formula, symmetry, system, functional, remark, result, measured
AuAsTe, P21/c, -, PBEsol, -, average volume per atom 25.6 Å3/atom, -
Cd7S6Se, P1, "Hg substituting for Cd (site 4 of 7), 1 in 14", r2SCAN, -, "cell parameter a 4.185 Å; b-axis length 9.351 Å; c-axis length 10.25 Å; doped-site bond distance d_avg, averaged over the 4 nearest neighbours 2.573 Å; lattice volume change on a per-atom basis 0.193 %", -
CoNi2, Immm, "(001)-oriented surface, slab thickness = 11.0 Å", r2SCAN, doubtful: it includes the strain energy of another functional's geometry, surface energy 2.54 J/m^2, -
V4AgTe8, F-43m, -, MACE-MPA-0 (machine-learned potential), -, lowest ω_opt(Γ) (< 0 if imaginary) 47.97 1/cm, -
CuPd7Ag10, P-1, pair in the close arrangement, HISS, -, DOS within ~0.4 eV of E_F 0.202 states/eV per atom, -
ScAuGa, P-6m2, "Cd substituting for Ga, 1 in 12", r2SCAN+SOC, doubtful: it includes the strain energy of another functional's geometry, substitution energy E_sub 1.08 eV, -
ordered In0.8Al0.2Sb, I-4m2, "tellurium atom occupying an antimony lattice site (site 3 of 3), with 4% tellurium", HSE06, -, calculated widest band gap in the vicinity of the Fermi level 0.535 eV; calculated E_gap (HOMO-LUMO) 0.000 eV, -
AuAgIn, I4mm, "(110)-oriented surface, slab thickness = 12.6 Å", HSE06, -, DOS within ~0.2 eV of E_F 0.286 states/eV per atom, -
Ti2VSi6, C222, "(001)-oriented surface, slab thickness = 12.9 Å", SevenNet-0 (machine-learned potential), -, surface energy 1.40 J/m^2, -
OsO2Cl2, -, "F substituting for Cl in a sheet, 1 in 8", r2SCAN, "doubtful: the cells may be in different spin or electronic states, so their differences needn't come from the stated change", WF 7.14 eV, -
ZrMn2Pd9, P4/mmm, -, mBEEF, -, DOS within ~0.4 eV of E_F 0.650 states/eV per atom; spin polarization around the Fermi energy -5.59 %; largest local magnetic moment (spin contribution) 4.165 Bohr magnetons, -
ZrP2O6F2, P-3m1, "isolated sheet, number of layers: 1", SevenNet-l3i5+D3(BJ) (machine-learned potential), -, cleaving energy 0.30 J/m^2, -
HfCo2Al5, I4/mmm, "(100) surface, 3.9 Å film", PET-OMat-S (machine-learned potential), -, surface energy 1.90 J/m^2, -
Cu2SnTe3, Imm2, -, TASK, -, DOS within ~0.2 eV of E_F 0.064 states/eV per atom, -
SrYCuS3, P21/m, -, r2SCAN+D3(BJ), doubtful, electron effective mass m* 0.54 mₑ, -
Ta2SnO6, C2/m, -, HISS+SOC, -, calculated band-gap energy 3.76 eV, -
Li3SrTa4O12, Im-3, "gold atom occupying a lithium lattice site, site fraction 1/6", r2SCAN+D3(BJ)-ATM, -, DOS within ~0.4 eV of E_F 0.143 states/eV per atom, -
Hf2As, P-62m, "(10-10) surface, 12.5 Å film", HSE06, -, calculated band-gap energy 0.00 eV, -
Zr2Cu2Si2AsP, P4mm, -, PBEsol, -, cell parameter a 3.598 Å; c-axis length 9.435 Å, -
hcp Ni, P63/mmc, "(10-11) surface, 7.5 Å film", CHGNet 0.3.0 (machine-learned potential), -, surface energy 1.87 J/m^2, Ni (Fm-3m): mean surface energy 2.28 J/m²
Pb4Sn4S2Te5Se, P2/m, -, PET-MAD-S 1.6 (machine-learned potential), -, Hill-averaged shear modulus G_H 22.59 GPa; polycrystalline Young's modulus (Hill) 57.63 GPa; maximum zone-centre vibrational frequency of the computational cell 193.5 1/cm; excess enthalpy over a mechanical mixture of R-3m Pb2Sn2SSe3 and R-3m Pb2Sn2STe3 7.051 meV/atom; VRH Poisson's ratio 0.275; longitudinal sound velocity v_l (polycrystalline) 3.235 km s⁻¹, -
AlN, F-43m, "cobalt atom occupying an aluminum lattice site, with 12.5% cobalt", BLYP, -, total spin magnetic moment of the cell 3.99 Bohr magnetons; largest local magnetic moment (spin contribution) 2.663 Bohr magnetons, -
RuRh4Al5, P4/mmm, "silver atom occupying a ruthenium lattice site, site fraction 1/4", r2SCAN, -, substitution energy E_sub 1.61 eV, -
AlB2, P6/mmm, "gallium atom occupying a boron lattice site, site fraction 1/48", HISS, -, DOS within ~0.4 eV of E_F 0.106 states/eV per atom, -
Ti5Ge, Cmmm, "(100)-oriented surface, slab thickness = 3.9 Å", r2SCAN, -, surface energy 1.76 J/m^2, -
ordered ZrIn0.5Al0.5, I4/mmm, "(100)-oriented surface, slab thickness = 4.3 Å", optB88-vdW, -, WF 3.46 eV, -
CdI2, R-3m, "sheet, 2 layers", r2SCAN+D3(BJ)-ATM, -, electron affinity (EA) 3.81 eV, -
Ti2Co3Si, P63/mmc, "(10-10)-oriented surface, slab thickness = 4.1 Å", HISS, -, DOS within ~0.2 eV of E_F 0.480 states/eV per atom, -
InAl5P6, C222, "neutral phosphorus monovacancy (next to 4 Al), 24-site supercell", r2SCAN, -, total spin magnetic moment of the cell 1 Bohr magnetons; largest local magnetic moment (spin contribution) 0.072 Bohr magnetons, -
La6Ir2CoAu, R3, "manganese atom occupying an iridium lattice site (next to 1 Co and 6 La), site fraction 1/6", HSE06, -, DOS within ~0.4 eV of E_F 0.708 states/eV per atom; spin polarization around the Fermi energy -7.56 %; total spin magnetic moment of the cell 2.894 Bohr magnetons; largest local magnetic moment (spin contribution) 4.252 Bohr magnetons, -
Mg2GeO4, Pbam, "(010) surface, 9.0 Å film", HISS, -, ionization potential 8.31 eV, -
Sc5ZrIn4, P4/mmm, "(110)-oriented surface, slab thickness = 4.6 Å", LDA, -, WF 3.37 eV, -